Calculated properties

BeInAlTeSe3 [P1], at 1.5 gigapascals
functional: r²SCAN
lowest zone-center optical phonon frequency (negative if imaginary): 69.59 cm^-1
average high-frequency dielectric constant: 6.624
zero-frequency electronic refractive index (directional average): 2.574